Calculated properties

When Na$_{2}$BeGeTe$_{4}$ [I$\bar{4}$] is calculated with r2SCAN+rVV10, the centroid of the occupied Te 5p PDOS (E$_{VBM}$ = 0) is -2.00 eV.
We ran HSE06 on TiMoTe$_{3}$F [P3m1] and found that its largest sphere-integrated Ti moment magnitude is 0.81 μB and its largest sphere-integrated Te moment magnitude is 0.16 μB.
When Rb2NpI4Br2 [C2/m] is calculated with r2SCAN+U, the Np spin moment magnitude (with SOC) is 2.89 μB.
We ran r2SCAN on Y$_{6}$Zn$_{5}$Ga [Cmmm] and found that its elastic constant C$_{44}$ is 52.1 GPa, its elastic constant C$_{55}$ is 53.0 GPa and its elastic constant C$_{66}$ is 27.0 GPa.
When ScCl3 [R-3] is calculated with r2SCAN+rVV10, the EFG tensor eigenvalue V$_{zz}$ for Sc is 0.174 ×10²¹ V/m², the asymmetry parameter of the electric field gradient at Sc is 0.00, the absolute value of the nuclear quadrupole coupling constant of scandium is 0.927 MHz, the maximum scandium nuclear quadrupole resonance (NQR) frequency is 0.199 MHz, the EFG tensor eigenvalue V$_{zz}$ for Cl is -5.43 ×10²¹ V/m² and the asymmetry parameter of the electric field gradient at Cl is 0.35.
We ran r2SCAN on Ti$_{4}$Fe$_{3}$Ni [Pmmm] and found that its mean atomic volume is 13.3 Å^3/atom.
We ran r2SCAN on HoMn2Ge2 [I4/mmm] and found that its occupation n_4p per Ge atom is 3.3 and its DOS-weighted average of E − E$_{F}$ over occupied Ge 4p states is -3.43 eV.
When SrCuScSe$_{3}$ [Cmcm] is calculated with r2SCAN, the electron DOS mass m$_{de}$ is 0.86 m₀, the effective density of states in the conduction band at 300 K is 2e+19 cm⁻³, the energy of the next conduction band above the lowest one is 0.16 eV, the effective mass of a hole (m*$_{h}$) is 0.63 m₀, the hole density-of-states effective mass is 0.76 m₀ and the 300 K effective density of valence-band states N$_{V}$ is 1.7e+19 cm⁻³.
We ran r2SCAN on Sr3Th2NpN6 [C2/m] and found that its mean atomic volume is 17.8 Å^3/atom.
When CaCuAu$_{3}$ [I4mm] is calculated with r2SCAN, the shortest Cu–Au distance is 2.44 Å and the shortest Ca–Cu distance is 3.12 Å.
When Y2HfIr4Ga3 [P-4m2] is calculated with r2SCAN, the absorption cross section per unit volume of a small sphere in water from 400 to 700 nm is 14 μm²/μm³ and the absorption cross section per unit volume of a small sphere in water from 700 to 1350 nm is 5.4 μm²/μm³.
When Ca$_{3}$Mg$_{4}$Cu$_{2}$ [C2/m] is calculated with r2SCAN, the L* (CIELAB colour) is 91, the redness (a*) is -1, the CIELAB b* (+ yellow, − blue) is 5 and the chroma C* is 5.